Calculated properties

When a neutral missing Al atom (next to 4 P) in GaAl5P3Sb3 [Pmm2, No. 25] (24-atom cell, from the pure elements) is calculated with MACE-MPA-0 (machine-learned potential), the formation energy is 3.20 eV.